{"formula": "InGa2As3", "sg": "C2", "case": "(100) surface, 12.3 Å film", "xc": "r2SCAN", "electron affinity [eV]": 3.95}